First-principles data

Compound & Symmetry & System & measured & Method & Remark & Result \\
\hline
tetragonal Th$_4$O$_4$Se$_3$S & I4mm & - & - & DFT-PBEsol & - & calculated electronic band gap 0.66 eV \\
hexagonal NbMoB$_4$ & P6/mmm & Ta$_{Nb}$ center, 1 in 4 & - & vdW-DF-C09 & - & density of electronic states g(E) within roughly 0.4 eV on either side of the Fermi level 0.379 states/eV per atom \\
trigonal NbWS$_3$Te & P3m1 & Sb$_{Nb}$ center, 1 in 4 & - & rev-vdW-DF2 & doubtful & density of electronic states g(E) within roughly 0.4 eV on either side of the Fermi level 0.364 states/eV per atom \\
FeCoPd2 & Pmmm & (110) surface, 8.8 Å film & - & DFT (LDA) & doubtful: it includes the strain energy of another functional's geometry & surface energy 2.05 J/m² \\
AlInB4N3P3 & Cm & - & - & PBE+D4 & - & density of electronic states g(E) within roughly 0.4 eV on either side of the Fermi level 0.127 states/eV per atom \\
MoN & P63/mmc & (10-10) surface, 7.4 Å film & MoN (phase not stated): work function 5.33 eV (capacitor top electrode material) & DFT-PBE & - & workfunction 4.71 eV \\
triclinic Al$_4$P$_2$AsSb & P1 & Al$_{i}^{0}$ center, 32-atom cell, from the pure elements & - & DFT-PBE & - & formation enthalpy 2.75 eV \\
TaWN2 & P3m1 & under +0.8% of biaxial strain in the (0001) plane & - & DFT-PBE & - & lattice parameter a 3.077 Å; length of lattice vector c 12.38 Å \\
orthorhombic TiNiSi(001) surface & Pnma & 3.5 Å film & - & MACE-MPA-0 (machine-learned potential) & - & surface energy 2.29 J/m² \\
B2 ScRh & Pm-3m & (110) surface, 9.0 Å film & - & SCAN & doubtful: it includes the strain energy of another functional's geometry & surface energy 1.80 J/m² \\
BiSbTe3 & - & Ti substituting for Sb in a sheet, 1 in 4 & - & BLYP & - & calculated widest gap in the density of states around E$_F$ 0.560 eV; calculated highest occupied to lowest unoccupied eigenvalue gap 0.022 eV \\
In2B & Pnnm & (001) surface, 3.8 Å film & - & DFT-PBE & - & surface energy 0.52 J/m² \\
rhombohedral Cd$_5$S$_3$Se$_2$ & R3m & V$_{S}^{0}$ center (site 2 of 3), 30-atom cell, from the pure elements & - & MACE-MPA-0 (machine-learned potential) & - & formation enthalpy 2.67 eV \\
cubic Zr$_3$SnC$_4$ & P$\bar{4}$3m & - & - & DFT-PBE & - & K$_0$ 134 GPa \\
Ga$_3$Te$_2$S & - & two-dimensional crystal & - & DFT-PBEsol & - & nearest-neighbor distance averaged over all atoms 2.465 Å; distance between the outermost atomic planes 5.563 Å; lattice parameter a 3.923 Å; b 22.66 Å; average distance d$_{avg}$ from S to the 3 nearest atoms 2.388 Å \\
NaLiGa2Te4 & I-4 & (100) surface, 13.5 Å film & - & HSE06@PBE & - & E$_{vac}$ − E$_{CBM}$ 3.52 eV \\